Calculated properties

## germanium in Fd-3m, no. 227, ordered alloy formed by replacing 1 out of every 8 Ge atoms with Si, P-43m Ge7Si cell, zero net charge, (111)[11-2] shear deformation with all other strains free to relax
DFT (r2SCAN) results
energy increase ΔE relative to the unsheared crystal at 21% shear strain: 116.4 meV atom⁻¹
energy increase ΔE relative to the unsheared crystal at 24.5% shear strain: 148.9 meV atom⁻¹
energy increase ΔE relative to the unsheared crystal at 28% shear strain: 182.2 meV atom⁻¹
energy increase ΔE relative to the unsheared crystal at 29.8% shear strain: 199.9 meV atom⁻¹
energy increase ΔE relative to the unsheared crystal at 31.5% shear strain: 215.8 meV atom⁻¹
energy increase ΔE relative to the unsheared crystal at 33.2% shear strain: 232.4 meV atom⁻¹

## carbon in Fd-3m, no. 227, under (111)[11-2] shear, all other stress components relaxed
DFT (r2SCAN) results
energy increase ΔE relative to the unsheared crystal at 21% shear strain: 347.6 meV atom⁻¹
energy increase ΔE relative to the unsheared crystal at 24.5% shear strain: 455.7 meV atom⁻¹
energy increase ΔE relative to the unsheared crystal at 28% shear strain: 570.9 meV atom⁻¹
energy increase ΔE relative to the unsheared crystal at 31.5% shear strain: 687.4 meV atom⁻¹
energy increase ΔE relative to the unsheared crystal at 33.2% shear strain: 741.9 meV atom⁻¹

## tungsten disilicide in I4/mmm, no. 139, C11b structure, equibiaxial tension in the (100) plane, out-of-plane stress relaxed
DFT (r2SCAN) results
elastic strain energy per atom under a biaxial strain of 0.8%: 3.0 meV atom⁻¹
elastic strain energy per atom under a biaxial strain of 2%: 18.1 meV atom⁻¹
elastic strain energy per atom under a biaxial strain of 4%: 68.1 meV atom⁻¹
elastic strain energy per atom under a biaxial strain of 6%: 143.8 meV atom⁻¹
elastic strain energy per atom under a biaxial strain of 8%: 238.4 meV atom⁻¹

## aluminum nitride in P6_3mc, no. 186, WZ, [2-1-10] tension, other σ_ij = 0
DFT (r2SCAN) results
strain energy at 1% tensile strain: 1.1 meV atom⁻¹
strain energy at 2.5% tensile strain: 6.7 meV atom⁻¹
strain energy at 5% tensile strain: 25.7 meV atom⁻¹
strain energy at 7.5% tensile strain: 55.0 meV atom⁻¹
strain energy at 10% tensile strain: 93.0 meV atom⁻¹
strain energy at 12.5% tensile strain: 137.9 meV atom⁻¹

## titanium nitride in Fm-3m, no. 225, one-dimensional strain normal to (110), laterally clamped
DFT (r2SCAN) results
remark: run without spin, though a magnetic state lies lower at the highest stress
strain energy at 1.2% tensile strain: 2.4 meV atom⁻¹
strain energy at 3% tensile strain: 14.2 meV atom⁻¹
strain energy at 6% tensile strain: 52.6 meV atom⁻¹

## rhodium aluminide in Pm-3m, no. 221, under (112)[-1-11] shear, all other stress components relaxed
DFT (r2SCAN) results
energy increase ΔE relative to the unsheared crystal at 21% shear strain: 111.3 meV atom⁻¹
energy increase ΔE relative to the unsheared crystal at 24.5% shear strain: 145.6 meV atom⁻¹
energy increase ΔE relative to the unsheared crystal at 28% shear strain: 183.0 meV atom⁻¹
energy increase ΔE relative to the unsheared crystal at 31.5% shear strain: 223.0 meV atom⁻¹
energy increase ΔE relative to the unsheared crystal at 35% shear strain: 263.6 meV atom⁻¹
energy increase ΔE relative to the unsheared crystal at 38.5% shear strain: 303.8 meV atom⁻¹

## gallium nitride in P6_3mc, no. 186, wurtzite-type, compressed along [2-1-10] with transverse and shear stresses relaxed to zero
DFT (r2SCAN) results
remark: past the first instability in r2SCAN
deformation energy (16% compressive strain): 365.8 meV atom⁻¹
deformation energy (18% compressive strain): 482.8 meV atom⁻¹
deformation energy (20% compressive strain): 623.2 meV atom⁻¹
deformation energy (22% compressive strain): 790.0 meV atom⁻¹
deformation energy (24% compressive strain): 987.2 meV atom⁻¹
deformation energy (26% compressive strain): 1218.0 meV atom⁻¹

## tantalum in Im-3m, no. 229, under (123)[11-1] shear, all other stress components relaxed
DFT (r2SCAN) results
energy increase ΔE relative to the unsheared crystal at 1.4% shear strain: 0.6 meV atom⁻¹
energy increase ΔE relative to the unsheared crystal at 3.5% shear strain: 4.0 meV atom⁻¹
energy increase ΔE relative to the unsheared crystal at 7% shear strain: 16.3 meV atom⁻¹
energy increase ΔE relative to the unsheared crystal at 8.8% shear strain: 24.9 meV atom⁻¹
energy increase ΔE relative to the unsheared crystal at 9.6% shear strain: 29.7 meV atom⁻¹
energy increase ΔE relative to the unsheared crystal at 10.5% shear strain: 34.4 meV atom⁻¹